Task: estimate the RPBE//rev-vdW-DF2 result for HF adsorbed on Si-terminated MnP-type RhSi(011) (axes b < a < c) (remark: the same calculation in rev-vdW-DF2 missed its lab check on binding energies).
Answer: harmonic free energy of adsorption at 10 Pa and 200 °C 0.81 eV, harmonic free energy of adsorption at 10 Pa and 300 °C 1.00 eV and harmonic free energy of adsorption at 10 Pa and 400 °C 1.18 eV

Q: What does PBEsol on HSE06 geometries give for the Ge_Ga–V_Ga complex in wurtzite gallium mononitride in P63mc (charge -1, spin 1/2, about Cs symmetry, nucleus: Ga with 4 N at 1.92 to 1.97 Å, 1.92 Å from the atom with the most spin) (remark: the isotropic part lacks core polarization)?
A: The A_iso(⁶⁹Ga) is -71.9 MHz and the ⁶⁹Ga anisotropic hyperfine parameter b (A∥ = a + 2b) is 1.11 MHz.

Task: estimate the PBE0-D3(BJ)//ωB97X-D3(BJ) result for LuBr3 → LuBr2 + Br (gas phase) (remark: not checked against measurements).
Answer: 0 K bond dissociation energy 4.49 eV

Task: estimate the PBE0-D3(BJ)//ωB97X-D3(BJ) result for the gas-phase ion-pair formation e⁻ + RuO(OH)2 → Ru(OH)2⁺ + O⁻ + e⁻ (remark: not checked against measurements; a ground state's spin is unsure).
Answer: thermochemical threshold at 0 K 11.82 eV

Q: What does BEEF-vdW on rescaled rev-vdW-DF2 geometries give for inward diffusion of H at the Ir(111) surface (the most weakly bound atom of an adsorbed layer of 15.5 H atoms/nm² (9 per cell), with the others left on the surface, from its most stable site on the surface to that up to 2.15 Å deep) (remark: not checked against measurements; a lower route may have been missed)?
A: The effective barrier for the overall process, ZPE not included is 1.01 eV.

Q: What does r²SCAN give for an In atom (bonded to 5 O at 2.07 to 2.21 Å) in non-crystalline InGaZnO4 formed by cooling at 3 kelvin per picosecond (pristine, quenched model 7) (remark: such values missed their lab check, which had only other elements; a learned potential made the glass)?
A: The ¹¹⁵In NQCC (C_Q) is 150 MHz and the asymmetry parameter η of the electric field gradient tensor is 0.55.

Q: What does ωB97M-V//ωB97X-D3(BJ) give for gaseous NI2 (name: nitrogen diiodide) (remark: not checked against measurements)?
A: The vertical electron affinity (VEA) is 2.09 eV, the EA_ad (anion is a loosely bound fragment complex) is 2.40 eV and the vertical detachment energy of the anion (weakly bound fragments) is 3.60 eV.

Q: What does LDA give for wurtzite AlN co-doped with Ca (8.33% of cation sites) and Hf (8.33% of cation sites) (film orientation (0001), -3% biaxial strain, Al40Ca4Hf4N48 simulation cell, one quasi-random structure) (remark: not checked against measurements)?
A: The v_L along c at constant D is 9.28 km s⁻¹.